{"formula": "Nb2WCrC2", "sg": "P4mm", "case": "neutral vacancy on the tungsten sublattice, 24-atom cell", "xc": "DFT (LDA)", "density of states within about 0.4 eV of the Fermi level [states/eV per atom]": 0.511}